{"compound": "wurtzite ZnO with Cd on 41.7% of the cation sites", "system": "stress-free, one quasi-random Zn28Cd20O48 cell, lowest unconstrained path found for polarization reversal in 48 formula units", "method": "r2SCAN+rVV10", "saddle-point volume per cation site [Å^3]": 27.01, "c/a ratio at the transition state": 1.554, "calculated energy gap (at the transition state) [eV]": 0.59}
{"compound": "polar orthorhombic (Pca21) Hf0.5Zr0.5O2 with Bi on 12.5% of the cation sites and compensating vacancies on 3.12% of the O sites", "system": "stress-free, one quasi-random Hf14Zr14Bi4O62 cell", "method": "r2SCAN+rVV10", "cell volume normalised by the number of cation sites [Å^3]": 34.71, "average polar distortion amplitude per anion, measured from the fluorite positions [Å]": 0.250}
{"compound": "Mg and Ta co-doped wurtzite AlN (25% and 12.5% of cation sites, respectively)", "system": "(0001) film at -2% biaxial strain, one quasi-random Al30Mg12Ta6N48 cell, uniform polarization reversal through the layered hexagonal structure", "method": "r2SCAN+rVV10", "saddle-point volume per cation site [Å^3]": 19.72, "c/a ratio at the transition state": 1.452, "calculated energy gap (at the transition state) [eV]": 0.95}
{"compound": "wurtzite Ga0.75Sc0.25N alloyed with Al at 50% of the cation sites", "system": "stress-free, one quasi-random Al24Sc12Ga12N48 cell, lowest unconstrained path found for polarization reversal in 48 formula units", "method": "r2SCAN+rVV10", "saddle-point volume per cation site [Å^3]": 23.24, "c/a ratio at the transition state": 1.553, "calculated energy gap (at the transition state) [eV]": 3.26}
{"compound": "orthorhombic Pca2_1 Hf0.5Zr0.5O2 with Al and Y on 3.12% and 3.12% of the cation sites and compensating V_O on 1.56% of the O sites", "system": "stress-free, one quasi-random Hf15Zr15AlYO63 cell, lowest unconstrained path found for polarization reversal in 32 formula units", "method": "r2SCAN+rVV10", "saddle-point volume per cation site [Å^3]": 33.41, "calculated energy gap (at the transition state) [eV]": 4.60}
{"compound": "polar orthorhombic (Pca21) ZrO2 with Yb on 12.5% of the cation sites and compensating vacancies on 3.12% of the O sites", "system": "stress-free, one quasi-random Zr28Yb4O62 cell", "method": "r2SCAN+rVV10", "cell volume normalised by the number of cation sites [Å^3]": 34.36, "average polar distortion amplitude per anion, measured from the fluorite positions [Å]": 0.221}
{"compound": "polar orthorhombic (Pca21) ZrO2 with Sc on 3.12% of the cation sites and F on 1.56% of the anion sites", "system": "stress-free, one quasi-random Zr31ScO63F cell", "method": "r2SCAN+rVV10", "cell volume normalised by the number of cation sites [Å^3]": 33.88, "average polar distortion amplitude per anion, measured from the fluorite positions [Å]": 0.288}
{"compound": "Ga,F-codoped polar orthorhombic Hf0.5Zr0.5O2 (Pca2₁) with Ga on 6.25% of cation sites and F on 3.12% of anion sites", "system": "stress-free, one quasi-random Hf15Zr15Ga2O62F2 cell, lowest unconstrained path found for polarization reversal in 32 formula units", "method": "r2SCAN+rVV10", "saddle-point volume per cation site [Å^3]": 33.60, "calculated energy gap (at the transition state) [eV]": 4.64}
{"compound": "wurtzite Al0.67Sc0.33N alloyed with La at 8.33% of the cation sites", "system": "(0001) film at 0% biaxial strain, one quasi-random Al28Sc16La4N48 cell", "method": "r2SCAN+rVV10", "cell volume normalised by the number of cation sites [Å^3]": 24.47, "c/a": 1.531, "mean internal coordinate u": 0.3964, "in-plane film stress, averaged over the two in-plane directions (tensile > 0) [GPa]": 0.0}
{"compound": "polar orthorhombic (Pca21) HfO2 with Al on 6.25% of the cation sites and compensating vacancies on 1.56% of the O sites", "system": "(111) film at +1% biaxial strain, one quasi-random Hf30Al2O63 cell", "method": "r2SCAN+rVV10", "cell volume normalised by the number of cation sites [Å^3]": 33.15, "average polar distortion amplitude per anion, measured from the fluorite positions [Å]": 0.235, "in-plane film stress, averaged over the two in-plane directions (tensile > 0) [GPa]": 2.7}
{"compound": "polar orthorhombic (Pca21) Hf0.25Zr0.75O2 with uncompensated vacancies on 3.12% of the O sites", "system": "stress-free, one quasi-random Zr24Hf8O62 cell, uniform polarization reversal with oxygen crossing the cation planes, through Pbcm", "method": "r2SCAN+rVV10", "saddle-point volume per cation site [Å^3]": 32.47, "calculated energy gap (at the transition state) [eV]": 1.95}
{"compound": "polar orthorhombic (Pca21) HfO2 with Ti on 6.25% of the cation sites", "system": "(111) film at -2% biaxial strain, one quasi-random Hf30Ti2O64 cell", "method": "r2SCAN+rVV10", "cell volume normalised by the number of cation sites [Å^3]": 32.02, "average polar distortion amplitude per anion, measured from the fluorite positions [Å]": 0.302, "in-plane film stress, averaged over the two in-plane directions (tensile > 0) [GPa]": -9.1}
{"compound": "polar orthorhombic (Pca21) HfO2 with Y on 6.25% of the cation sites and compensating vacancies on 1.56% of the O sites", "system": "(001) film at -3% biaxial strain, one quasi-random Hf30Y2O63 cell", "method": "r2SCAN+rVV10", "cell volume normalised by the number of cation sites [Å^3]": 32.16, "average polar distortion amplitude per anion, measured from the fluorite positions [Å]": 0.290, "in-plane film stress, averaged over the two in-plane directions (tensile > 0) [GPa]": -15.4}
{"compound": "wurtzite AlN with Sc on 41.7% of the cation sites", "system": "(0001) film at 0% biaxial strain, one quasi-random Al28Sc20N48 cell", "method": "r2SCAN+rVV10", "cell volume normalised by the number of cation sites [Å^3]": 23.58, "c/a": 1.504, "mean internal coordinate u": 0.4005, "in-plane film stress, averaged over the two in-plane directions (tensile > 0) [GPa]": 0.0}
{"compound": "rock salt GaN with Lu on 41.7% of the cation sites", "system": "stress-free, one quasi-random Ga28Lu20N48 cell", "method": "r2SCAN+rVV10", "cell volume normalised by the number of cation sites [Å^3]": 22.80}
{"compound": "wurtzite AlN with B on 16.7% of the cation sites", "system": "(0001) film at -3% biaxial strain, one quasi-random Al40B8N48 cell, uniform polarization reversal through the layered hexagonal structure", "method": "r2SCAN+rVV10", "saddle-point volume per cation site [Å^3]": 19.30, "c/a ratio at the transition state": 1.776, "calculated energy gap (at the transition state) [eV]": 3.64}